Simulation summary

With r2SCAN, we obtain for ytterbium dissolved at low concentration in Co₂AlSi₂ in P-3m1, #164 an Yb solution enthalpy of 2.27 eV, a ΔH_sol(Yb) at saturation of 3.75 eV and a misfit volume of Yb of 12.0 Å^3. Calculations on ytterbium dissolved at low concentration in AlHf₄N₃ in P6₃/mmc, #194 with r2SCAN yield an Yb solution enthalpy of -1.06 eV, a ΔH_sol(Yb) at saturation of -0.44 eV and a misfit volume of Yb of 2.5 Å^3. Calculations on ytterbium dissolved at low concentration in Hf₃Zr₂N₄ in C2/m, #12 with PBEsol yield an Yb solution enthalpy of -0.08 eV, a ΔH_sol(Yb) at saturation of -0.07 eV and a misfit volume of Yb of 3.1 Å^3.